Computed values

the reaction SiH2I2* → SiHI2* + H* on Si-terminated NiSi2(111) precovered with 1.7 PF3 per nm², 1.15 nm² cell by rev-vdW-DF2 (remark: this method missed its lab check on clean surfaces' barriers; it binds differently on the clean surface) => ΔEa,app (covered − clean), with gas-phase reference states -0.13 eV
Ta₂C (P3̄m1), beryllium diffusing by the vacancy mechanism, occupying the Ta lattice site, associated with a missing Ta atom by optB86b-vdW on r2SCAN geometries (remark: not checked against measurements; activation energies built on it missed their lab check) => activation energy for migration within the (001) plane 3.21 eV, upper-bound activation energy for migration in three dimensions 4.95 eV, highest transition-state energy among the impurity hops, referenced to the ground-state impurity–vacancy complex 1.37 eV
Al₂O₃ on In₃GaZn₂O₈ (both amorphous), Zn atom (bonded to 3 O at 1.88 to 1.92 Å; 5.3 Å from the defect's centre; 1.6 Å into the amorphous In3GaZn2O8 from the interface) at an In vacancy with added H (charge +1; spin moment 1 μB; 1.6 Å into the amorphous In3GaZn2O8 from the interface) in a stack by hybrid DFT (HSE06) (remark: one small model of the interface; the passivant doesn't stay bonded at the defect) => net charge on Zn from ground-state IAO population analysis 1.51 e
Sc/P co-substituted Pca2₁ Hf₀.₅Zr₀.₅O₂ (Sc on 6.25% of cation sites, P on 6.25% of cation sites), zero stress, single Hf₁₄Zr₁₄Sc₂P₂O₆₄ SQS, single domain, axis 1 ∥ long axis, axis 3 ∥ P (fluorite reference) by r2SCAN+rVV10 (remark: not checked against measurements; uncertain, as one strain is very soft; linear only in small strains; functionals disagree widely) => piezoelectric strain constant d33 0.5 pm/V
fully passivated Ge(100)-2×1 with one SH on each dimer atom along one side of the row and one H on each along the other, band of the symmetric C-H stretch of CH3 bonded to Si (3 modes per cell) at the reacting site after the step S-H* + SiMe3(NMe2) → S-SiMe3* + HNMe2, cell area 1.3 nm² by r2SCAN+rVV10 (remark: the product may have lower forms) => intensity-weighted band center in the harmonic approximation 3014 cm^-1, Morse estimate of the anharmonic vibrational wave number 2887 cm^-1, harmonic wavenumber with deuterium substituted for hydrogen 2165 cm^-1
La/P co-substituted Pca2₁ HfO₂ (La on 6.25% of cation sites, P on 6.25% of cation sites), zero stress, one Hf₂₈La₂P₂O₆₄ SQS supercell, coherent switching path through the t-phase by r2SCAN+rVV10 (remark: not checked against measurements; the polar phase is strongly distorted; the tetragonal structure is no minimum here, so the path may pass by others) => ferroelectric switching barrier 50.0 meV per formula unit, ΔE between final and initial polarization states, E_final − E_initial, with dopants kept on their original sites -27.4 meV per formula unit, Ps along c (ΔP/2) 36.0 μC/cm2
a-InGaZnO (In:Ga:Zn = 5:1:6), O atom (bonded to 1 In and 3 Zn; 3.84 Å from the defect) at an O vacancy (charge 0; the missing O was bonded to 1 In, 1 Ga and 2 Zn; nearest metals Ga at 1.4 Å, Zn at 1.6 Å, Zn at 1.7 Å, In at 2.7 Å and Zn at 3.3 Å) by DFT (r2SCAN) (remark: such values missed their lab check; a learned potential made the glass) => ¹⁷O quadrupolar coupling constant C_Q 1.99 MHz, electric-field-gradient (EFG) asymmetry η 0.87
a-InGaZnO (In:Ga:Zn = 3:1:2), Ga atom (bonded to 4 O; 3.75 Å from the defect) at two interstitial H from a split H2 (charge 0; as one H on metal and a hydroxyl; the metals nearest to either H are Zn at 1.6 Å, Zn at 1.9 Å, Ga at 2.3 Å, Zn at 2.5 Å and In at 2.7 Å) by DFT (r2SCAN) (remark: not checked against measurements; a learned potential made the glass; includes a lasting rearrangement of the glass; with the core hole its sign may differ) => initial-state contribution to the Ga 1s binding energy shift from the average over Ga atoms in the defect-free film -0.12 eV, change in the atom's initial-state Ga 1s binding energy on introducing the defect 0.08 eV